Fe₂Ba₃O₆ (I4/mmm), at 600 K
functional: r²SCAN+U
κ_L,a: 3.0 W/mK
κ_L along b: 3.0 W/mK
κ_lat (c axis): 2.1 W/mK

ZrMgY₂O₆ (P2₁/c), at 300 K
functional: r²SCAN
phonon thermal conductivity (κ_ph): 3.3 W/mK
isotope-pure lattice thermal conductivity (LTC): 3.3 W/mK
lattice thermal conductivity including grain-boundary scattering (100 nm grains): 2.5 W/mK
lattice thermal diffusivity (D_lat): 1.2 mm²/s
isochoric heat capacity per unit volume: 2.67 MJ/(m³ K)
specific-heat-weighted anharmonic phonon linewidth in percent of frequency: 3.1

SnIn₂ZnAs₄ (I4̄2m), at 300 K
functional: r²SCAN+rVV10
κ_L,a: 17 W/mK
κ_L along b: 17 W/mK
κ_lat (c axis): 17 W/mK

MnZn₃Se₄ (I4̄2m), at 300 K
functional: r²SCAN
κ_L,a: 13 W/mK
κ_L along b: 13 W/mK
κ_lat (c axis): 13 W/mK

BaBiO(AsO4) (P-1), at 600 K
functional: r²SCAN
phonon thermal conductivity (κ_ph): 1.3 W/mK
isotope-pure lattice thermal conductivity (LTC): 1.3 W/mK
lattice thermal conductivity including grain-boundary scattering (100 nm grains): 1.2 W/mK
lattice thermal diffusivity (D_lat): 0.59 mm²/s
isochoric heat capacity per unit volume: 2.23 MJ/(m³ K)
specific-heat-weighted anharmonic phonon linewidth in percent of frequency: 6.6

HfCu₄Te₄ (I4̄2m), at 300 K
functional: r²SCAN+rVV10
phonon thermal conductivity (κ_ph): 3.6 W/mK
isotope-pure lattice thermal conductivity (LTC): 3.6 W/mK
lattice thermal conductivity including grain-boundary scattering (100 nm grains): 1.9 W/mK
lattice thermal diffusivity (D_lat): 2.2 mm²/s
isochoric heat capacity per unit volume: 1.65 MJ/(m³ K)
specific-heat-weighted anharmonic phonon linewidth in percent of frequency: 2.8

clinopyroxene MgGeO3 (C2/c), at 600 K
functional: r²SCAN
phonon thermal conductivity (κ_ph): 6.2 W/mK
isotope-pure lattice thermal conductivity (LTC): 6.2 W/mK
lattice thermal conductivity including grain-boundary scattering (100 nm grains): 4.6 W/mK
lattice thermal diffusivity (D_lat): 1.8 mm²/s
isochoric heat capacity per unit volume: 3.45 MJ/(m³ K)
specific-heat-weighted anharmonic phonon linewidth in percent of frequency: 2.8

SnSrBa (Pnma), at 600 K
functional: r²SCAN
phonon thermal conductivity (κ_ph): 0.56 W/mK
isotope-pure lattice thermal conductivity (LTC): 0.56 W/mK
lattice thermal conductivity including grain-boundary scattering (100 nm grains): 0.50 W/mK
lattice thermal diffusivity (D_lat): 0.56 mm²/s
isochoric heat capacity per unit volume: 0.99 MJ/(m³ K)
specific-heat-weighted anharmonic phonon linewidth in percent of frequency: 4.2